orthorhombic Hf2ZrAlN in Cmcm, No. 63
functional: r²SCAN
G-modulus: 105 GPa
Young's modulus: 258 GPa

rhombohedral Sc2GeI2 in R-3m, No. 166, temperature: 900, bands: hse06, carriers: holes, doping: 19
functional: AMSET without the carriers' screening of phonons (r2SCAN's bands fitted to HSE06's, without spin-orbit coupling)
polar optical phonon (POP) fraction of intrinsic hole scattering at 900 K: 87 %
polar optical phonon scattering rate of holes in the pure crystal at 900 K: 175.3 per ps
electrical conductivity σ computed with AMSET for 10¹⁹ cm⁻³ hole doping at 900 K: 90 S/cm
p-type Seebeck coefficient S (10¹⁹ cm⁻³, 900 K, AMSET): -53 uV/K

Ba2ScAs2 in Ibam, wavelength: 633, thickness: 10
functional: PBEsol, from the optical spectrum
free-carrier plasma frequency ω_p: 2.01 eV

orthorhombic SrIn2Se4(131) surface in Fddd, No. 70
functional: r²SCAN
surface formation energy: 0.42 J m⁻²

monoclinic Bi4As3Se in Pm, No. 6
functional: GGA-PBEsol
incompressibility: 52 GPa

tetragonal Sc5BS4 in I4/m, No. 87
functional: r²SCAN
G-modulus: 74 GPa
Young's modulus: 179 GPa

orthorhombic Pr3O4Br in Cmcm, No. 63
functional: r²SCAN
largest principal value of the r2SCAN BTE lattice thermal conductivity tensor at 300 K: 5.61 W/mK
proportion of κ_lat remaining with grain-boundary scattering in 50 nm grains at 300 K (r²SCAN meta-GGA): 72.3 %

triclinic Cu2ZnGeTeS3 in P1, No. 1, temperature: 600, bands: hse06, carriers: electrons, doping: 19
functional: strained cells' levels (r2SCAN, without spin-orbit coupling)
deformation potential constant E_1 for electrons: 5.6 eV

SrGa(BO3)F2 in P-62c
functional: r²SCAN
incompressibility: 87 GPa

hexagonal ZrNiIr(11-20) surface in P6_3/mmc, No. 194, spin polarisation off
functional: r²SCAN
electron work function: 4.26 eV

orthorhombic PbPr3Te2 in Immm, No. 71
functional: r2SCAN+rVV10
remark: 4f moments left out
total magnetic moment per atom: 0.00 μB per atom

orthorhombic NbPS in Immm, No. 71
functional: r²SCAN
ρ_calc: 5.28 g/cm3
E_hull (compound itself excluded from the hull): 42 meV atom⁻¹
atomisation energy per atom: 5.22 eV atom⁻¹
DOS(E_F): 0.46 per eV per atom
observed: density = 5.29 g/cm³ (powder)